DFT results

monoclinic GeSi2C3 in Cm, monoclinic; PET-OMat-S (machine-learned potential); volume 11.5 Å^3/atom